First-principles data

compound; space group; system; theory; calculated electronic band gap [eV]; measured
orthorhombic Ag2SnSe3; Cmc21, #36; -3% biaxial strain in the (001) plane; PBE0; 1.27; unstrained Ag2SnSe3 (phase not stated): band gap 0.81 eV (293 K, photoelectric gap, photoconductivity)
rhombohedral Sc2MnZrO6; R3, #146; on the lattice of Sc2MnTiO6; HSE06; 3.97; -
SeO3; Cmcm; -; DD-PBE0; 7.11; -
Cu2Cd2PSb; R3m; -; HSE06; 0.00; -
tetragonal La3Mg4Lu; P4/mmm, #123; -; SCAN+rVV10; 0.00; -
PuS; Pm-3m; -; HSEsol; 0.00; PuS (Fm-3m): band gap 0.24 eV
monoclinic Y4In2O; P21/m, #11; -2% biaxial strain in the (001) plane; SOGGA11; 0.00; -
CdGeI4; C2/m; at 2 GPa; r²SCANh; 2.57; -